formula & symmetry & system & method & remark & result & experiment \\
\hline
Sr2ZrNbO6 & P4/mmm & - & MACE-MPA-0 (machine-learned potential) & - & lowest optical phonon at the zone centre (negative if imaginary) -80.50 cm⁻¹ & - \\
L12 Pd3Fe & Pm-3m & - & GGA-PBEsol & - & magnetic moment 1.08 μB/atom & saturation moment per atom 1 μB (Cu3Au type, approximate value) \\
KBiHf2O6 & Amm2 & +2.4% biaxial strain in the (001) plane & HSE & - & calculated smallest direct gap 4.992 eV & - \\
Al3B5N8 & Cm & +1% uniaxial strain along [100] & r²SCAN & - & electron effective mass 0.40 m_e & - \\
Al4ZrC4 & P-3m1 & - & r2SCAN+SOC & - & density of states within about 0.4 eV of the Fermi level 0.103 states/eV per atom & - \\
FeNiP & Pm & +2% biaxial strain in the (010) plane & GGA-PBE & - & magnetic moment 0.38 μB/atom & - \\
Ti₂N₂ClBr & No. 25 & biaxially strained by -1.5% in the (001) plane & PBE+D3(BJ) & without LO-TO splitting & highest zone-center phonon 684 cm-1 & - \\
magnesium zinc tin oxide MgZnSnO₄ & No. 74 & biaxially strained by +2% in the (001) plane & GGA-PBEsol & - & electron effective mass 0.27 m_e & - \\